DFT results

a-SiCN:H with 39 at.% H (modeled as Si36N22C28H54), reaction Si-H + HBr → Si-Br + H2 of one molecule with one Si-H bond, at one 1.5 Å Si–H bond selected for a low transition-state energy, attacked Si coordinated by 1 H, 1 N and 2 C, leaving H by 1 Si; rev-vdW-DF2 on r2SCAN+rVV10 geometries (remark: not checked against measurements; the glass is a bond-switching model); encounter complex energy relative to the infinitely separated molecule and glass -0.35 eV